Computed values

1. amorphous InGaZnO4, In atom (neighbours O at 2.13, 2.13, 2.21, 2.21 and 2.26 Å; nearest metal Zn at 3.11 Å; 4.39 Å from the defect) at an O vacancy holding two H (charge +1; as H2; the missing O was bonded to 2 In and 1 Ga; nearest metals In at 2.1 Å, Ga at 2.3 Å, In at 3.0 Å, Ga at 3.7 Å and Ga at 3.8 Å): HSE06 on r²SCAN geometries (remark: not checked against measurements; a learned potential made the glass; it may ionize in a larger cell; this method's Ga and In couplings were 30 to 70% too small in two measured radicals; the isotropic part lacks core polarization; this form is never the stable one in HSE06) ¹¹⁵In isotropic hyperfine coupling constant 69.0 MHz, smallest-magnitude eigenvalue of the In-115 hyperfine matrix 68.0 MHz, second-strongest principal hyperfine coupling to the indium-115 nucleus 68.0 MHz, A_max(¹¹⁵In) (hyperfine principal value of largest magnitude) 69.0 MHz
2. w-CoO(0001) with a bridging OH density of 5.7 × 10¹⁴ cm⁻² (Co native oxide model), tetraisopropoxohafnium adsorbed, 1.40 nm² surface unit cell: optB88-vdW//r²SCAN+rVV10 (remark: not checked against measurements; includes a rearrangement of the surface; this method nearly closes the oxide's gap) molecular adsorption energy (negative if bound) -2.91 eV
3. hydroxylated α-Al2O3(0001) surface with 15.3 bridging OH groups per nm², F atom (in F4HMoO; bonded to Mo; accepting an H bond from O; one of 3 alike) of the adsorbed product of the step O-MoF5* + H2O → O-MoF4(OH)* + HF (earlier: MoF6 binds at O-H and loses F as HF), surface concentration Γ = 0.73 nm⁻²: PBEsol ΔSCF on r²SCAN+rVV10 geometries (remark: not checked against measurements; the product may have lower forms; less sure, as electrons probably drifted into a level that the hole pulls down) F 1s binding energy shift relative to F bonded to Mo in gas-phase MoF6 -3.63 eV
4. Nb2 supported on H-capped Si(111), with a single H atom per top-layer Si atom, lowest-energy structure found, surface reactions included: GGA-PBEsol (remark: the same calculation in r2SCAN+rVV10 missed its lab check; it reacts with the surface, and a lower structure may well be missing) energy per atom to break the cluster up completely into isolated adatoms on the surface 0.69 eV, formation energy per atom relative to the bulk metal 2.29 eV
5. unsupported (001) thin film of β-phase (C2/m) Ga2O3 with a thickness of 6 cation layers, 2×1 slab supercell, top and bottom each binding 4 H2O per 37 Å² cell, (hkl) in the 12.2 × 3.0 × 5.8 Å setting: LDA on r²SCAN+rVV10 geometries (remark: not checked against measurements) energy relative to the bulk β (C2/m) phase and free H2O at 0 K -255.6 meV per cation
6. fluorinated monoclinic HfO2(-111), with 18.3 F per nm², ligand transfer F* + BCl3 → Cl* + BFCl2, which hands Cl to a top Hf atom (originally bonded to 5 F and 3 O), 1.31 nm² cell: ωB97M-V//r²SCAN+rVV10 (remark: r2SCAN+rVV10 missed its lab check on barriers; a lower path may exist; a surface atom is also pulled from its site; the product has a lower form; the starting site has a lower form; the surface is metastable, as it has a lower form) overall barrier including desorption (largest rise from any state to a later one) 1.02 eV
7. the aqueous cleavage of the Ge-H bond of GeH(GeH3)2-H (a cluster model of germanium) by water (helped by ethylenediamine), 3 further explicit waters, etchant at 1 mol/L, associative path: ωB97M-V/SMD//B3LYP-D4 (remark: this method missed its lab check) E_elec(RC) rel. to isolated reactants -27.5 kJ/mol, electronic energy change from the separated reactants to the first transition state (forming the Ge-O bond) 75.9 kJ/mol, electronic energy of the first intermediate (adduct) relative to the separated reactants 71.5 kJ/mol, E_elec rel. to isolated reactants (2nd intermediate, bond broken, new group on centre) 81.2 kJ/mol, electronic energy of the third saddle point (H transfer) relative to the separated-reactant limit 86.5 kJ/mol, ΔE_elec of the product complex vs. separated reactants -6.6 kJ/mol
8. gas-phase dissociation GeMe⁻ → Ge + CH3⁻: ωB97M-V//ωB97X-D3(BJ) (remark: not checked against measurements; an atom's spin-orbit lowering may be too small) energy change on dissociation at 0 K 3.27 eV